Relaxed structures from a DFT study of an adatom of Cl on free-standing monolayer WS2 (2H) under 2% biaxial compression

They can include metastable forms and reference structures, such as a clean host or a free molecule. Learned potentials proposed many of the starting structures, and made any amorphous part.

A slab (ClS72W36, charge -1), relaxed in HSE06:
109
Lattice="18.5744 0 0 -9.2872 16.0859 0 0 0 19" pbc="T T F"
S 0 1.782 6.596
S 3.092 1.785 6.602
S 6.191 1.786 6.603
S 9.288 1.785 6.604
S 12.384 1.786 6.603
S 15.483 1.785 6.603
S -1.547 4.465 6.602
S 1.547 4.465 6.602
S 4.642 4.467 6.602
S 7.739 4.467 6.603
S 10.836 4.467 6.603
S 13.932 4.467 6.602
S -3.095 7.149 6.603
S 0 7.149 6.603
S 3.095 7.149 6.603
S 6.191 7.149 6.603
S 9.287 7.149 6.602
S 12.384 7.15 6.602
S -4.643 9.832 6.603
S -1.547 9.831 6.604
S 1.548 9.831 6.605
S 4.643 9.832 6.604
S 7.739 9.832 6.602
S 10.835 9.832 6.602
S -6.193 12.514 6.603
S -3.096 12.512 6.604
S 0 12.512 6.606
S 3.096 12.512 6.605
S 6.193 12.514 6.603
S 9.287 12.516 6.603
S -7.743 15.194 6.597
S -4.646 15.193 6.603
S -1.548 15.191 6.605
S 1.549 15.192 6.606
S 4.647 15.193 6.604
S 7.743 15.194 6.596
W 0 -0.001 8.188
W 6.189 -0.001 8.183
W 9.288 -0.001 8.185
W 12.386 -0.001 8.184
W -1.54 2.676 8.181
W 1.541 2.676 8.18
W 4.642 2.679 8.18
W 7.739 2.68 8.183
W 10.836 2.68 8.183
W 13.933 2.68 8.18
W -3.094 5.36 8.181
W 0 5.36 8.181
W 3.094 5.36 8.181
W 6.19 5.361 8.181
W 9.287 5.362 8.182
W 12.384 5.361 8.181
W -4.643 8.043 8.182
W -1.547 8.042 8.183
W 1.547 8.042 8.183
W 4.643 8.043 8.182
W 7.739 8.044 8.181
W 10.835 8.044 8.181
W -6.192 10.726 8.182
W -3.096 10.724 8.184
W 0 10.724 8.185
W 3.096 10.725 8.184
W 6.192 10.726 8.182
W 9.287 10.726 8.18
W -7.74 13.413 8.181
W -4.645 13.405 8.183
W -1.548 13.405 8.185
W 1.549 13.405 8.185
W 4.645 13.406 8.183
W 7.74 13.414 8.181
W -6.199 16.082 8.181
W 6.2 16.082 8.181
S 0 1.775 9.774
S 3.09 1.784 9.762
S 6.188 1.787 9.762
S 9.287 1.788 9.763
S 12.387 1.787 9.762
S 15.485 1.784 9.762
S -1.545 4.462 9.761
S 1.545 4.462 9.761
S 4.642 4.465 9.761
S 7.739 4.468 9.761
S 10.836 4.468 9.761
S 13.933 4.466 9.761
S -3.095 7.147 9.762
S 0 7.146 9.762
S 3.095 7.147 9.762
S 6.191 7.149 9.761
S 12.383 7.149 9.761
S 9.287 7.15 9.76
S -4.645 9.831 9.762
S -1.548 9.829 9.763
S 1.548 9.829 9.764
S 4.645 9.831 9.763
S 7.741 9.833 9.761
S 10.833 9.833 9.761
S -6.196 12.516 9.762
S -3.098 12.512 9.764
S 0 12.511 9.765
S 3.099 12.512 9.764
S 6.196 12.516 9.763
S 9.287 12.517 9.762
S -7.75 15.198 9.775
S -4.651 15.193 9.763
S -1.55 15.193 9.764
S 1.551 15.193 9.764
S 4.651 15.193 9.763
S 7.75 15.198 9.775
Cl 9.283 16.066 12.404

A slab (ClS72W36, charge +1, net moment 2 μB), relaxed in HSE06:
109
Lattice="18.5744 0 0 -9.2872 16.0859 0 0 0 19" pbc="T T F"
S 0.003 1.789 6.704
S 3.095 1.786 6.705
S 6.191 1.789 6.705
S 9.29 1.787 6.705
S 12.382 1.786 6.705
S 15.478 1.791 6.704
S -1.549 4.467 6.706
S 1.547 4.471 6.705
S 4.646 4.468 6.705
S 7.738 4.467 6.705
S 10.835 4.47 6.705
S 13.933 4.469 6.705
S 0.002 7.149 6.705
S 3.094 7.148 6.705
S 9.29 7.149 6.705
S 12.382 7.148 6.705
S -3.096 7.152 6.705
S 6.191 7.151 6.705
S -4.641 9.83 6.705
S -1.549 9.829 6.706
S 1.547 9.832 6.706
S 4.645 9.83 6.705
S 7.738 9.829 6.705
S 10.835 9.832 6.705
S -6.192 12.51 6.706
S -3.096 12.513 6.705
S 0.002 12.511 6.706
S 3.095 12.51 6.706
S 6.19 12.512 6.704
S 9.291 12.51 6.704
S -7.738 15.194 6.704
S -4.64 15.192 6.705
S -1.549 15.19 6.705
S 1.547 15.194 6.705
S 4.645 15.191 6.704
S 7.738 15.19 6.703
W 0.004 0.003 8.286
W 6.193 0.003 8.286
W 9.285 0 8.286
W 15.475 0.005 8.286
W -1.546 2.679 8.287
W 1.549 2.685 8.286
W 4.642 2.681 8.286
W 7.741 2.679 8.286
W 10.836 2.683 8.286
W 13.929 2.682 8.286
W -3.095 5.365 8.286
W -0.002 5.362 8.286
W 3.098 5.36 8.286
W 6.193 5.364 8.286
W 9.285 5.361 8.286
W 12.385 5.36 8.286
W -1.546 8.041 8.287
W 1.549 8.045 8.287
W 4.641 8.042 8.286
W 7.741 8.041 8.286
W 10.836 8.045 8.286
W 13.929 8.043 8.287
W -6.189 10.722 8.286
W -3.095 10.726 8.287
W -0.002 10.724 8.287
W 3.097 10.722 8.287
W 6.191 10.726 8.286
W 9.286 10.723 8.286
W -7.738 13.408 8.287
W -4.645 13.405 8.286
W -1.546 13.403 8.287
W 1.549 13.408 8.287
W 4.642 13.405 8.287
W 7.741 13.396 8.286
W -6.188 16.083 8.286
W 3.097 16.083 8.286
S 7.738 15.189 9.834
S 0.004 1.791 9.869
S 3.095 1.786 9.867
S 6.191 1.79 9.867
S 9.29 1.787 9.867
S 12.382 1.786 9.867
S 15.477 1.793 9.869
S -1.549 4.467 9.868
S 1.548 4.471 9.868
S 4.646 4.468 9.867
S 7.738 4.467 9.867
S 10.834 4.47 9.867
S 13.933 4.469 9.868
S 0.002 7.149 9.868
S 3.095 7.148 9.867
S 9.289 7.149 9.867
S 12.382 7.148 9.867
S -3.096 7.152 9.868
S 6.191 7.151 9.867
S -4.641 9.83 9.868
S -1.549 9.829 9.868
S 1.547 9.832 9.868
S 4.645 9.829 9.868
S 7.738 9.828 9.867
S 10.835 9.831 9.868
S -6.192 12.509 9.868
S -3.096 12.513 9.868
S 0.002 12.511 9.868
S 3.094 12.51 9.868
S 6.188 12.51 9.869
S 9.292 12.508 9.869
S -7.736 15.194 9.869
S -4.64 15.192 9.867
S -1.549 15.191 9.867
S 1.547 15.194 9.868
S 4.642 15.191 9.869
Cl 7.722 15.174 12.297

A slab (ClS72W36, net moment 1 μB), relaxed in HSE06:
109
Lattice="18.5744 0 0 -9.2872 16.0859 0 0 0 19" pbc="T T F"
S -0.014 1.779 6.695
S 3.083 1.778 6.693
S 6.178 1.779 6.692
S 9.273 1.779 6.691
S 12.369 1.779 6.692
S 15.464 1.778 6.693
S -1.562 4.461 6.693
S 1.534 4.461 6.693
S 4.629 4.459 6.693
S 7.725 4.46 6.691
S 10.821 4.46 6.691
S 13.918 4.459 6.692
S -3.11 7.141 6.692
S -0.014 7.14 6.693
S 3.082 7.141 6.692
S 6.177 7.14 6.691
S 9.273 7.141 6.691
S 12.369 7.141 6.691
S -4.658 9.822 6.691
S -1.562 9.822 6.691
S 1.534 9.822 6.691
S 4.629 9.822 6.691
S 7.726 9.822 6.691
S 10.821 9.822 6.691
S -6.205 12.503 6.692
S -3.11 12.503 6.692
S -0.014 12.503 6.691
S 3.082 12.503 6.691
S 6.177 12.503 6.691
S 9.273 12.504 6.692
S -7.753 15.183 6.693
S -4.658 15.184 6.693
S -1.562 15.184 6.692
S 1.534 15.184 6.691
S 4.63 15.184 6.693
S 7.725 15.183 6.693
W 1.54 2.676 8.276
W 4.631 2.672 8.273
W 7.726 2.673 8.272
W 10.821 2.673 8.271
W 13.915 2.672 8.273
W 17.006 2.676 8.275
W -0.014 5.354 8.274
W 3.082 5.355 8.273
W 6.178 5.354 8.272
W 9.273 5.354 8.271
W 12.369 5.353 8.271
W 15.465 5.355 8.273
W -1.562 8.035 8.272
W 1.534 8.035 8.272
W 4.63 8.035 8.271
W 7.725 8.034 8.271
W 10.821 8.034 8.271
W 13.917 8.035 8.271
W -3.11 10.716 8.272
W -0.014 10.716 8.271
W 3.082 10.715 8.271
W 6.177 10.715 8.271
W 9.273 10.715 8.271
W 12.369 10.715 8.271
W -4.657 13.396 8.273
W -1.562 13.396 8.272
W 1.534 13.396 8.271
W 4.629 13.396 8.272
W 7.724 13.396 8.273
W 10.823 13.396 8.273
W -6.205 16.077 8.275
W -3.109 16.077 8.273
W -0.014 16.077 8.272
W 3.081 16.077 8.272
W 6.177 16.077 8.274
W 9.273 16.07 8.275
S -0.014 1.779 9.82
S 3.088 1.778 9.856
S 6.18 1.779 9.853
S 9.273 1.779 9.852
S 12.367 1.778 9.852
S 15.459 1.778 9.856
S -1.564 4.466 9.856
S 1.536 4.466 9.856
S 4.63 4.461 9.853
S 7.726 4.46 9.852
S 10.821 4.46 9.851
S 13.916 4.46 9.852
S -3.111 7.143 9.852
S -0.014 7.143 9.853
S 3.082 7.143 9.853
S 6.178 7.141 9.851
S 9.273 7.141 9.851
S 12.369 7.141 9.851
S -4.658 9.822 9.852
S -1.562 9.822 9.852
S 1.534 9.822 9.852
S 4.63 9.822 9.851
S 7.725 9.821 9.851
S 10.821 9.821 9.851
S -6.204 12.501 9.853
S -3.109 12.502 9.852
S -0.014 12.503 9.852
S 3.081 12.502 9.852
S 6.176 12.501 9.852
S 9.273 12.502 9.853
S -7.749 15.179 9.856
S -4.656 15.183 9.854
S -1.561 15.183 9.852
S 1.533 15.183 9.852
S 4.628 15.183 9.853
S 7.721 15.179 9.856
Cl -0.026 1.793 12.309

A slab (ClS72W36, net moment 1 μB), relaxed in HSE06:
109
Lattice="18.5744 0 0 -9.2872 16.0859 0 0 0 19" pbc="T T F"
S 0 1.788 6.696
S 3.095 1.787 6.695
S 6.192 1.787 6.693
S 9.288 1.787 6.693
S 12.384 1.787 6.695
S 15.479 1.788 6.696
S -1.547 4.467 6.696
S 1.548 4.468 6.694
S 4.644 4.468 6.693
S 7.74 4.468 6.693
S 10.836 4.468 6.693
S 13.931 4.468 6.694
S -3.095 7.149 6.694
S 0 7.149 6.694
S 3.096 7.149 6.693
S 6.192 7.15 6.693
S 9.288 7.149 6.693
S 12.383 7.149 6.693
S -4.643 9.83 6.693
S -1.547 9.83 6.693
S 1.548 9.83 6.693
S 4.644 9.83 6.694
S 7.74 9.831 6.695
S 10.836 9.83 6.694
S -6.192 12.512 6.696
S -3.096 12.511 6.693
S 0.001 12.511 6.693
S 3.097 12.512 6.696
S 6.191 12.511 6.696
S 9.288 12.511 6.696
S -7.738 15.192 6.696
S -4.643 15.192 6.694
S -1.547 15.192 6.693
S 1.548 15.192 6.694
S 4.644 15.192 6.696
S 7.74 15.192 6.698
W 0.007 0.004 8.279
W 3.098 -0.001 8.276
W 6.192 0 8.274
W 9.287 0 8.274
W 12.382 -0.001 8.276
W 15.473 0.004 8.279
W -1.547 2.681 8.278
W 1.548 2.683 8.276
W 4.644 2.681 8.274
W 7.74 2.681 8.273
W 10.835 2.681 8.274
W 13.931 2.683 8.276
W -3.096 5.362 8.275
W 0.001 5.362 8.275
W 3.097 5.362 8.274
W 6.192 5.362 8.273
W 9.288 5.362 8.273
W 12.383 5.362 8.274
W -4.643 8.043 8.274
W -1.547 8.043 8.274
W 1.548 8.043 8.274
W 4.644 8.043 8.274
W 7.74 8.043 8.274
W 10.836 8.043 8.274
W -6.191 10.723 8.275
W -3.095 10.724 8.273
W 0 10.724 8.273
W 3.096 10.723 8.275
W 6.19 10.723 8.276
W 9.289 10.723 8.276
W -7.739 13.405 8.277
W -4.643 13.405 8.275
W -1.547 13.405 8.274
W 1.548 13.405 8.275
W 4.644 13.405 8.277
W 7.74 13.398 8.279
S 7.74 15.192 9.822
S 0.003 1.793 9.859
S 3.097 1.788 9.855
S 6.192 1.788 9.854
S 9.287 1.788 9.854
S 12.382 1.788 9.855
S 15.477 1.793 9.859
S -1.547 4.47 9.856
S 1.549 4.47 9.855
S 4.645 4.469 9.854
S 7.74 4.468 9.853
S 10.835 4.469 9.854
S 13.93 4.47 9.855
S 3.096 7.149 9.854
S 6.192 7.149 9.854
S 9.288 7.149 9.854
S 12.383 7.149 9.854
S -3.095 7.15 9.854
S 0 7.15 9.854
S -4.642 9.83 9.854
S -1.547 9.83 9.854
S 1.548 9.83 9.854
S 4.643 9.828 9.855
S 7.74 9.829 9.855
S 10.837 9.828 9.855
S -6.189 12.51 9.856
S -3.095 12.511 9.854
S 0 12.511 9.854
S 3.094 12.51 9.856
S 6.188 12.506 9.859
S 9.292 12.506 9.859
S -7.733 15.191 9.859
S -4.641 15.192 9.855
S -1.547 15.192 9.854
S 1.546 15.192 9.855
S 4.638 15.191 9.859
Cl 7.746 15.189 12.307

A slab (ClS72W36, charge -1), relaxed in HSE06:
109
Lattice="18.5744 0 0 -9.2872 16.0859 0 0 0 19" pbc="T T F"
S -0.014 1.788 6.665
S 3.078 1.795 6.656
S 6.176 1.795 6.656
S 9.273 1.794 6.656
S 12.37 1.795 6.655
S 15.469 1.795 6.656
S -1.56 4.474 6.661
S 1.532 4.474 6.661
S 4.627 4.477 6.657
S 7.724 4.477 6.656
S 10.822 4.477 6.656
S 13.919 4.477 6.657
S -3.109 7.158 6.66
S -0.014 7.157 6.661
S 3.081 7.158 6.66
S 6.176 7.159 6.657
S 9.273 7.159 6.655
S 12.371 7.159 6.657
S -4.658 9.841 6.661
S -1.562 9.839 6.661
S 1.534 9.839 6.661
S 4.631 9.841 6.66
S 7.724 9.842 6.655
S 10.823 9.842 6.655
S -6.212 12.524 6.664
S -3.113 12.519 6.661
S -0.014 12.518 6.66
S 3.085 12.519 6.66
S 6.184 12.523 6.664
S 9.273 12.529 6.659
S -7.761 15.196 6.66
S -4.66 15.198 6.656
S -1.563 15.198 6.657
S 1.535 15.198 6.657
S 4.632 15.197 6.656
S 7.734 15.196 6.66
W 3.075 0.004 8.232
W 6.176 0.007 8.235
W 9.273 0.007 8.236
W 12.371 0.007 8.235
W 15.471 0.004 8.231
W 1.533 2.686 8.241
W 4.628 2.688 8.235
W 7.725 2.689 8.235
W 10.822 2.689 8.235
W 13.919 2.688 8.235
W 17.013 2.686 8.24
W -0.014 5.369 8.241
W 3.081 5.37 8.239
W 6.177 5.371 8.236
W 9.273 5.371 8.234
W 12.37 5.371 8.236
W 15.466 5.37 8.239
W -1.562 8.051 8.241
W 1.534 8.051 8.241
W 4.63 8.052 8.239
W 7.725 8.053 8.235
W 10.821 8.053 8.235
W 13.917 8.052 8.239
W -3.11 10.733 8.241
W -0.014 10.732 8.241
W 3.082 10.733 8.241
W 6.18 10.734 8.24
W 9.273 10.74 8.23
W 12.367 10.734 8.24
W -4.661 13.414 8.24
W -1.563 13.413 8.239
W 1.535 13.413 8.239
W 4.633 13.414 8.24
W 18.56 -0.001 8.252
W 7.733 13.417 8.252
W 10.814 13.417 8.252
S -0.014 1.791 9.826
S 3.081 1.789 9.817
S 6.176 1.795 9.814
S 9.273 1.796 9.815
S 12.37 1.795 9.814
S 15.466 1.789 9.816
S -1.562 4.474 9.82
S 1.534 4.474 9.82
S 4.63 4.474 9.817
S 7.726 4.477 9.815
S 10.821 4.476 9.814
S 13.917 4.474 9.816
S -3.111 7.157 9.819
S -0.014 7.157 9.821
S 3.083 7.157 9.819
S 6.18 7.159 9.816
S 9.273 7.159 9.814
S 12.367 7.159 9.816
S -4.66 9.84 9.82
S -1.562 9.839 9.821
S 1.535 9.839 9.821
S 4.632 9.84 9.82
S 7.731 9.843 9.816
S 10.816 9.843 9.816
S -6.209 12.521 9.826
S -3.112 12.521 9.82
S -0.014 12.521 9.819
S 3.084 12.521 9.82
S 6.181 12.521 9.825
S 9.273 12.522 9.837
S -7.756 15.199 9.838
S -4.664 15.203 9.817
S -1.564 15.202 9.817
S 1.536 15.202 9.816
S 4.636 15.203 9.816
S 7.727 15.199 9.838
Cl 9.264 14.293 12.345

A slab (ClS72W36, charge +1), relaxed in rev-vdW-DF2:
109
Lattice="18.6587 0 0 -9.3293 16.1589 0 0 0 19" pbc="T T F"
S 0.002 1.802 6.936
S 3.108 1.795 6.934
S 6.219 1.797 6.926
S 9.33 1.797 6.926
S 12.441 1.795 6.933
S 15.548 1.802 6.936
S -1.554 4.489 6.934
S 1.556 4.491 6.931
S 4.665 4.488 6.926
S 7.775 4.489 6.924
S 10.884 4.488 6.926
S 13.993 4.491 6.93
S -3.11 7.182 6.927
S 0.001 7.182 6.927
S 3.111 7.181 6.927
S 6.221 7.182 6.926
S 9.329 7.182 6.926
S 12.439 7.182 6.927
S -4.665 9.875 6.928
S -1.555 9.875 6.927
S 1.555 9.875 6.927
S 4.664 9.873 6.93
S 7.775 9.877 6.934
S 10.886 9.873 6.931
S -6.22 12.568 6.934
S -3.11 12.569 6.928
S 0 12.569 6.927
S 3.11 12.568 6.934
S 6.215 12.563 6.935
S 9.334 12.564 6.936
S -7.768 15.26 6.936
S -4.662 15.262 6.931
S -1.555 15.262 6.927
S 1.553 15.262 6.93
S 4.659 15.26 6.935
S 7.775 15.261 6.957
W 0.031 0.018 8.544
W 3.119 -0.002 8.535
W 6.222 0.002 8.527
W 9.327 0.002 8.526
W 12.431 -0.001 8.534
W 15.518 0.018 8.544
W -1.555 2.696 8.537
W 1.558 2.702 8.534
W 4.667 2.695 8.528
W 7.775 2.694 8.524
W 10.882 2.695 8.527
W 13.991 2.702 8.534
W -3.111 5.389 8.529
W 0.002 5.389 8.529
W 3.113 5.388 8.527
W 6.221 5.386 8.524
W 9.329 5.386 8.524
W 12.436 5.388 8.526
W -4.665 8.079 8.526
W -1.555 8.08 8.526
W 1.556 8.079 8.526
W 4.666 8.076 8.526
W 7.775 8.077 8.527
W 10.884 8.076 8.526
W -6.218 10.77 8.53
W -3.109 10.773 8.526
W 0 10.773 8.526
W 3.109 10.77 8.529
W 6.214 10.766 8.534
W 9.335 10.766 8.534
W 7.774 13.429 8.544
W -7.772 13.464 8.537
W -4.661 13.466 8.53
W -1.555 13.467 8.526
W 1.552 13.466 8.529
W 4.662 13.464 8.537
S 7.774 15.261 10.012
S 0.009 1.82 10.139
S 3.117 1.8 10.131
S 6.223 1.797 10.125
S 9.327 1.797 10.125
S 12.432 1.8 10.13
S 15.54 1.82 10.139
S -1.555 4.499 10.131
S 1.56 4.5 10.129
S 4.668 4.49 10.125
S 7.775 4.489 10.123
S 10.882 4.49 10.125
S 13.989 4.5 10.129
S -3.11 7.185 10.126
S 0 7.185 10.126
S 3.11 7.182 10.125
S 6.22 7.178 10.125
S 9.33 7.178 10.125
S 12.439 7.182 10.125
S -4.661 9.873 10.126
S -1.555 9.875 10.124
S 1.552 9.873 10.126
S 4.658 9.865 10.129
S 7.775 9.867 10.131
S 10.891 9.865 10.129
S 6.203 12.548 10.139
S 9.346 12.549 10.139
S -6.211 12.563 10.131
S -3.106 12.567 10.126
S -0.003 12.567 10.126
S 3.102 12.563 10.13
S -7.749 15.257 10.139
S -4.653 15.26 10.13
S -1.555 15.262 10.125
S 1.543 15.26 10.129
S 4.639 15.257 10.138
Cl 7.771 15.259 12.076

A slab (ClS72W36, net moment 1 μB), relaxed in rev-vdW-DF2:
109
Lattice="18.6587 0 0 -9.3293 16.1589 0 0 0 19" pbc="T T F"
S 0 1.798 6.69
S 3.109 1.795 6.693
S 6.219 1.795 6.692
S 9.329 1.795 6.692
S 12.439 1.795 6.693
S 15.548 1.798 6.69
S -1.555 4.489 6.693
S 1.555 4.49 6.692
S 4.665 4.488 6.692
S 7.774 4.488 6.692
S 10.884 4.488 6.692
S 13.994 4.49 6.692
S -3.11 7.182 6.693
S 0 7.182 6.693
S 3.109 7.182 6.693
S 6.219 7.182 6.692
S 9.329 7.182 6.692
S 12.439 7.182 6.693
S -4.664 9.875 6.693
S -1.555 9.875 6.693
S 1.554 9.875 6.693
S 4.663 9.874 6.692
S 7.774 9.875 6.693
S 10.885 9.874 6.692
S -6.219 12.567 6.693
S -3.11 12.568 6.693
S -0.001 12.568 6.693
S 3.109 12.567 6.693
S 6.217 12.566 6.69
S 9.332 12.566 6.69
S -7.772 15.26 6.69
S -4.663 15.26 6.692
S -1.555 15.261 6.693
S 1.553 15.26 6.692
S 4.662 15.26 6.69
S 7.774 15.261 6.683
W 0.005 0.003 8.287
W 3.111 -0.001 8.29
W 6.22 0 8.291
W 9.329 0 8.291
W 12.437 -0.001 8.29
W 15.543 0.003 8.287
W -1.555 2.693 8.291
W 1.555 2.695 8.29
W 4.665 2.693 8.291
W 7.774 2.693 8.291
W 10.884 2.693 8.291
W 13.994 2.695 8.29
W -3.11 5.387 8.291
W 0 5.387 8.291
W 3.11 5.386 8.291
W 6.219 5.386 8.291
W 9.329 5.386 8.291
W 12.439 5.386 8.291
W -4.665 8.079 8.291
W -1.555 8.079 8.291
W 1.555 8.079 8.291
W 4.665 8.079 8.291
W 7.774 8.079 8.291
W 10.884 8.079 8.291
W -6.219 10.772 8.291
W -3.11 10.772 8.291
W 0 10.772 8.291
W 3.109 10.772 8.291
W 6.217 10.772 8.29
W 9.331 10.771 8.29
W -7.775 13.466 8.291
W -4.664 13.465 8.291
W -1.555 13.466 8.291
W 1.554 13.465 8.291
W 4.664 13.466 8.291
W 7.774 13.459 8.287
S 7.774 15.261 9.838
S 0.001 1.799 9.89
S 3.109 1.795 9.889
S 6.219 1.796 9.889
S 9.329 1.796 9.889
S 12.439 1.795 9.889
S 15.547 1.799 9.89
S -1.555 4.489 9.89
S 1.555 4.49 9.89
S 4.665 4.488 9.889
S 7.774 4.488 9.889
S 10.884 4.488 9.889
S 13.993 4.49 9.889
S -3.11 7.182 9.89
S 0 7.182 9.89
S 3.11 7.181 9.889
S 6.22 7.182 9.889
S 9.329 7.182 9.889
S 12.439 7.181 9.889
S -4.665 9.875 9.89
S -1.555 9.875 9.89
S 1.555 9.875 9.89
S 4.664 9.874 9.89
S 7.774 9.875 9.889
S 10.885 9.874 9.89
S -6.22 12.568 9.89
S -3.11 12.568 9.89
S 0 12.568 9.89
S 3.109 12.568 9.89
S 6.217 12.565 9.89
S 9.332 12.565 9.89
S -7.771 15.26 9.89
S -4.664 15.261 9.89
S -1.555 15.261 9.889
S 1.554 15.261 9.889
S 4.661 15.26 9.89
Cl 7.786 15.263 12.317

A slab (ClS72W36, charge -1), relaxed in rev-vdW-DF2:
109
Lattice="18.6587 0 0 -9.3293 16.1589 0 0 0 19" pbc="T T F"
S -0.008 1.792 6.67
S 3.108 1.793 6.668
S 6.22 1.793 6.671
S 9.33 1.793 6.672
S 12.441 1.792 6.67
S 15.556 1.792 6.671
S -1.555 4.482 6.678
S 1.551 4.489 6.669
S 4.664 4.488 6.67
S 7.775 4.487 6.671
S 10.886 4.488 6.671
S 13.998 4.489 6.67
S -3.108 7.179 6.676
S -0.002 7.18 6.676
S 3.107 7.182 6.672
S 6.219 7.182 6.67
S 9.331 7.182 6.671
S 12.442 7.182 6.672
S -4.663 9.875 6.675
S -1.555 9.875 6.677
S 1.553 9.875 6.675
S 4.663 9.876 6.671
S 7.774 9.876 6.669
S 10.886 9.876 6.671
S -6.22 12.571 6.674
S -3.109 12.568 6.676
S 0 12.568 6.676
S 3.11 12.571 6.675
S 6.217 12.571 6.668
S 9.331 12.571 6.668
S -7.78 15.265 6.676
S -4.667 15.26 6.674
S -1.554 15.26 6.675
S 1.558 15.261 6.675
S 4.671 15.265 6.677
S 7.774 15.27 6.669
W 3.106 0.001 8.271
W 6.219 -0.001 8.271
W 9.33 -0.001 8.272
W 12.443 0.001 8.273
W 15.558 0.005 8.281
W 18.65 0.005 8.28
W 1.548 2.689 8.26
W 4.663 2.692 8.267
W 7.775 2.692 8.269
W 10.886 2.692 8.268
W 14.001 2.69 8.261
W 17.104 2.683 8.282
W -3.109 5.383 8.273
W -0.001 5.383 8.273
W 3.108 5.385 8.267
W 6.219 5.386 8.267
W 9.33 5.386 8.268
W 12.441 5.385 8.268
W -4.663 8.079 8.272
W -1.555 8.079 8.275
W 1.554 8.079 8.272
W 4.664 8.08 8.269
W 7.775 8.08 8.267
W 10.885 8.08 8.269
W -6.219 10.774 8.271
W -3.11 10.773 8.274
W 0 10.773 8.274
W 3.11 10.774 8.271
W 6.22 10.775 8.266
W 9.329 10.775 8.266
W -7.777 13.468 8.271
W -4.665 13.466 8.273
W -1.555 13.465 8.274
W 1.555 13.466 8.274
W 4.667 13.468 8.271
W 7.774 13.474 8.259
S -0.004 1.793 9.887
S 3.102 1.798 9.866
S 6.217 1.796 9.867
S 9.331 1.796 9.868
S 12.447 1.798 9.867
S 15.553 1.793 9.888
S -1.555 4.482 9.876
S 1.554 4.48 9.866
S 4.663 4.487 9.864
S 7.774 4.489 9.866
S 10.886 4.488 9.866
S 13.996 4.48 9.867
S -3.11 7.178 9.871
S 0 7.178 9.871
S 3.11 7.179 9.867
S 6.22 7.182 9.865
S 9.329 7.182 9.866
S 12.439 7.18 9.868
S -4.666 9.875 9.87
S -1.555 9.874 9.873
S 1.556 9.874 9.87
S 4.667 9.876 9.867
S 7.775 9.877 9.863
S 10.882 9.877 9.867
S -6.223 12.57 9.869
S -3.111 12.569 9.872
S 0.001 12.569 9.872
S 3.113 12.57 9.87
S 6.226 12.573 9.865
S 9.323 12.573 9.864
S -7.78 15.264 9.874
S -4.668 15.263 9.869
S -1.555 15.262 9.87
S 1.558 15.263 9.871
S 4.671 15.264 9.875
S 7.775 15.266 9.886
Cl 17.104 0.9 12.332
